Computed values

## boundary diffusion of the substitutional-S/Al-site-vacancy pair along the Σ3 (111) symmetric tilt boundary with [1-10] tilt axis in CsCl-type RuAl
r²SCAN results
remark: not checked against measurements; the defect's lowest form includes an antisite, and might come apart; not relaxed in its magnetic state
segregation energy referenced to the identical defect in bulk RuAl (negative values favor segregation): -1.51 eV